Calculated properties

Compound; Space group; Theory; Remark; Calculated band gap [eV]
monoclinic Cu2H2OS; Pm, no. 6; PBE+U; doubtful: it relaxed to a cell whose proportions differ from the given one's by over 8%; 0.4